First-principles data

AgInHfS3 (Cmcm), (110) surface, 10.5 Å film by BLYP -> valence band maximum below the vacuum level 4.99 eV